Computed values

| crystal | space group | theory | average volume per atom [A^3/atom] |
|---|---|---|---|
| NaLuTe2 (sodium lutetium telluride) | R-3m | HSE | 31 |
| FeSiAsO6 | P-31c | HSE | 9 |